- zincblende InP [F-43m, no. 216], magnesium-for-indium substitution (Mg_In): DD-RSH-CAM (remark: this method missed its lab check) highest thermodynamically stable charge state 0.00 e, lowest stable charge state q -1 e
- tungstenite (WS2) [P63/mmc, no. 194], erbium-for-tungsten substitution (Er_W): hybrid DFT (HSE06) (remark: not checked against measurements) highest thermodynamically stable charge state 0.00 e
- CuAu-ordered GaAlAs2 [P-4m2], interstitial Cl, an ordered alloy: hybrid DFT (HSE06) (remark: a lower state may be missing; this method missed its lab check) highest thermodynamically stable charge state 1 e, lowest stable charge state q -1 e
- ferroelectric orthorhombic ZrO2, indium-for-zirconium substitution (In_Zr): hybrid DFT (HSE06) (remark: not checked against measurements) highest thermodynamically stable charge state 1 e, lowest stable charge state q -1 e
- sinoite (Si2ON2), cobalt-for-silicon substitution (Co_Si): hybrid DFT (HSE06) (remark: this method missed its lab check) highest thermodynamically stable charge state 1 e, lowest stable charge state q -2 e
- 4H-SiC [P63mc, no. 186], ruthenium-for-silicon substitution (Ru_Si), on the 2b site with 4 C neighbours at a mean 1.89 Å: hybrid DFT (HSE06) highest thermodynamically stable charge state 1 e, lowest stable charge state q -1 e
- rutile SnO2 [P42/mnm, no. 136], indium-for-tin substitution (In_Sn): r2SCAN with HSE06 band edges (remark: a further charge may be stable; this method missed its lab check) highest thermodynamically stable charge state 0.00 e, lowest stable charge state q -1 e
- hexagonal GaN, molybdenum-for-gallium substitution (Mo_Ga): r2SCAN with HSE06 band edges (remark: a further charge may be stable) highest thermodynamically stable charge state 3 e, lowest stable charge state q 0.00 e
- alpha-Ga2O3, interstitial nitrogen atom (N_i): hybrid DFT (HSE06) (remark: a lower state may be missing; a further charge may be stable; this method missed its lab check) highest thermodynamically stable charge state 5 e, lowest stable charge state q -1 e
- hexagonal La2O3 [P-3m1], Sr on La's site: DD-RSH-CAM (remark: this method missed its lab check) highest thermodynamically stable charge state 2 e, lowest stable charge state q -1 e
- quartz (SiO2) [P3221, no. 154], silver-for-silicon substitution (Ag_Si): hybrid DFT (HSE06) highest thermodynamically stable charge state 2 e, lowest stable charge state q -3 e
- ordered Ge0.25Si0.75 [P-4m2, no. 115], yttrium-for-silicon substitution (Y_Si), an ordered alloy, on the 2g site with 2 Si + 2 Ge neighbours at a mean 2.38 Å: hybrid DFT (HSE06) (remark: a further charge may be stable; this method missed its lab check) highest thermodynamically stable charge state 1 e, lowest stable charge state q -1 e
- Si2CN4 [Aea2], interstitial F: hybrid DFT (HSE06) (remark: a lower state may be missing; the guest may have taken a host atom's site; this method missed its lab check) highest thermodynamically stable charge state 0.00 e
- wurtzite CdSe [P63mc], H on Se's site: r2SCAN+rVV10 with HSE06 band edges (remark: this method missed its lab check) highest thermodynamically stable charge state 1 e, lowest stable charge state q 0.00 e
- m-HfO2, aluminum-for-hafnium substitution (Al_Hf): hybrid DFT (HSE06) (remark: not checked against measurements) highest thermodynamically stable charge state 1 e, lowest stable charge state q -1 e
- romarchite (SnO), zirconium-for-tin substitution (Zr_Sn): r2SCAN+rVV10 with HSE06 band edges (remark: a further charge may be stable; this method missed its lab check) highest thermodynamically stable charge state 1 e, lowest stable charge state q 0.00 e
- cuprite (Cu2O), arsenic-for-oxygen substitution (As_O): hybrid DFT (HSE06) (remark: not checked against measurements) highest thermodynamically stable charge state 1 e, lowest stable charge state q -1 e
- MgAl2O4 spinel [Fd-3m, no. 227], arsenic-for-aluminum substitution (As_Al): DD-RSH-CAM highest thermodynamically stable charge state 2 e, lowest stable charge state q -4 e
- 2H-WSe2, vanadium-for-tungsten substitution: DD-RSH-CAM (remark: this method missed its lab check) highest thermodynamically stable charge state 0.00 e, lowest stable charge state q -1 e
- HfZrO4 [Cmmm], S on O's site, on the 4j site with 2 Hf + 1 Zr neighbours at a mean 2.10 Å: hybrid DFT (HSE06) (remark: a further charge may be stable) highest thermodynamically stable charge state 6 e, lowest stable charge state q 0.00 e
- rhombohedral Bi2Te3 [R-3m], interstitial F: hybrid DFT (HSE06) (remark: a lower state may be missing; this method missed its lab check) highest thermodynamically stable charge state 1 e, lowest stable charge state q -1 e
- h-BN [P63/mmc, no. 194], interstitial zinc atom (Zn_i): DD-RSH-CAM (remark: a lower state may be missing; this method missed its lab check) highest thermodynamically stable charge state 2 e, lowest stable charge state q -1 e
- cristobalite-like GeSe2 [I-42d, no. 122], carbon-for-germanium substitution (C_Ge): DD-RSH-CAM (remark: a further charge may be stable) highest thermodynamically stable charge state 0.00 e
- bromellite (BeO), tantalum-for-beryllium substitution (Ta_Be): DD-RSH-CAM highest thermodynamically stable charge state 3 e
- FeSi-type RuSi [P213], interstitial F: DD-RSH-CAM (remark: a lower state may be missing; a further charge may be stable; this method missed its lab check) highest thermodynamically stable charge state 1 e, lowest stable charge state q 0.00 e
- wurtzite AlN [P63mc, no. 186], cerium-for-aluminum substitution (Ce_Al): DD-RSH-CAM (remark: not checked against measurements) highest thermodynamically stable charge state 1 e, lowest stable charge state q 0.00 e
- cubic In2O3, interstitial hydrogen atom (H_i): DD-RSH-CAM (remark: a lower state may be missing; this method missed its lab check) highest thermodynamically stable charge state 1 e, lowest stable charge state q 0.00 e
- CdI2-type HfS2, interstitial boron atom (B_i): hybrid DFT (HSE06) (remark: a lower state may be missing; the guest may have taken a host atom's site; this method missed its lab check) highest thermodynamically stable charge state 3 e
- ferroelectric LiTaO3 [R3c], Ti on Li's site: hybrid DFT (HSE06) (remark: this method missed its lab check) highest thermodynamically stable charge state 3 e, lowest stable charge state q -1 e
- ordered InAs0.25P0.75 [P-43m, no. 215], interstitial carbon atom (C_i), an ordered alloy: r2SCAN+rVV10 with HSE06 band edges (remark: a charge may not be stable; a lower state may be missing) highest thermodynamically stable charge state 2 e
- 3C-GaP, oxygen-for-phosphorus substitution (O_P): DD-RSH-CAM (remark: this method missed its lab check) highest thermodynamically stable charge state 1 e, lowest stable charge state q -1 e
- cubic diamond (C), interstitial boron atom (B_i): hybrid DFT (HSE06) (remark: a lower state may be missing; this method missed its lab check) highest thermodynamically stable charge state 1 e